## Ca6Pb2NSe (Fm-3m, no. 225), S_Se defect, 1 in 4
PBEsol results
remark: doubtful
average DOS within approximately ±0.4 eV of the Fermi level: 0.348 states/eV per atom

## LuTlPI (R3m, no. 160)
HSE06@PBE results
calculated min. direct gap: 3.112 eV

## body-centered cubic niobium metal, (110)-oriented surface, 18.7 Å film
PW91 results
average DOS within approximately ±0.2 eV of the Fermi level: 1.428 states/eV per atom

## MoGeSi (Cmmm), (100) surface, 9.3 Å film
RPBE results
remark: doubtful: it includes the strain energy of another functional's geometry
surface energy per unit area: 1.7 J/m2

## LiIn3 (Pm-3m)
PBEsol results
average volume per atom: 22 Å3/atom

## RhCu2Ag (P2/m, no. 10)
PET-OMat-S (machine-learned potential) results
GH: 47.94 GPa
isotropic Young's modulus in the Voigt–Reuss–Hill (VRH) scheme: 129.6 GPa
highest phonon frequency at q = 0 for the cell used in the calculation: 241.8 cm-1
RhCu3–RhAg3 mixing energy (Cmmm endmembers as reference): 80.16 meV per atom
isotropic Poisson ratio (VRH): 0.352
longitudinal acoustic velocity (polycrystalline average): 4.574 km/s

## Mg6S2Se3Te (P3m1, no. 156), Cl_S defect (site 1 of 2), 1 in 6
HSE06 results
calculated maximum gap around the Fermi energy: 1.653 eV
calculated gap between the highest occupied and lowest unoccupied levels: 0.000 eV

## LaSO (Cmce, no. 64), (110)-oriented surface, 13.4 Å film
r2SCAN+D3(BJ) results
surface energy per unit area: 1.2 J/m2

## MgZr3Si4 (Imm2)
WC results
calculated electronic band gap: 0.0 eV

## InSbTe3, two-dimensional crystal
rSCAN results
remark: doubtful
VBM depth below vacuum: 5.4 eV

## AlSb (aluminium antimonide) (Cmcm, no. 63), (100)-oriented surface, 10.9 Å film
PET-OMat-S (machine-learned potential) results
surface energy per unit area: 0.4 J/m2

## wurtzite MgSe (P63mc), (10-10) surface, 7.3 Å film
r2SCAN+D3(BJ) results
CBM depth below vacuum: 3.2 eV

## rhombohedral chromium trichloride, Va_Cr^{×} defect, 32-atom cell
r2SCAN+rVV10 results
average outward displacement of the defect's nearest neighbors: 0.067 Å
displacement d_max of the most displaced host atom: 0.165 Å

## cubic strontium titanium oxide, Nb_Ti defect, 1 in 8
PBE results
ΔE_sub: 1.1 eV

## AuInSn2 (P4/mmm, no. 123), (110)-oriented surface, 7.3 Å film
r2SCAN results
remark: doubtful
average DOS within approximately ±0.2 eV of the Fermi level: 0.475 states/eV per atom

## Ba2HfZrO6 (Fm-3m), V substituting for Zr, 14.3% V
PBE results
length of lattice vector a: 8.389 Å
change in average atomic volume: -1.141 %

## L10 VIr, B_i^{×} defect, under +0.75% of biaxial strain in the (001) plane, 32-atom cell, Ir-rich
MACE-MPA-0 (machine-learned potential) results
defect formation enthalpy ΔHf: 0.8 eV

## Al5InTe3Se3, two-dimensional crystal
PBEsol results
alloy formation energy referenced to the corresponding In2TeSe and Al2TeSe sheets: 5.824 meV per atom

## Zr4C3N (Pm-3m)
PBEsol results
ρ_calc: 6.895 g cm⁻³
mean nearest-neighbor separation: 2.320 Å
length of lattice vector a: 4.641 Å
mean interatomic distance between nitrogen and its 6 nearest neighbouring atoms: 2.320 Å
mean interatomic distance between carbon and its 6 nearest neighbouring atoms: 2.320 Å

## WSeTe, Va_Te^{×} defect in a sheet, 36-atom cell, from the pure elements
PET-OMAD-S (machine-learned potential) results
defect formation enthalpy ΔHf: 2.0 eV

## defect chalcopyrite cadmium aluminum selenide (I-4, no. 82)
PET-OMAD-S+D3(BJ) (machine-learned potential) results
formation energy from the elements: -0.7 eV per atom

## TaMo5 (Cmmm, no. 65)
PBE results
calculated electronic band gap: 0.0 eV

## BeTi (R-3m)
MS2 results
calculated electronic band gap: 0.0 eV

## Mo2SSe3 (P3m1, no. 156), F_i^{×} defect, 24-atom cell, from the pure elements
PBEsol results
remark: doubtful: it includes the strain energy of another functional's geometry
defect formation enthalpy ΔHf: -0.3 eV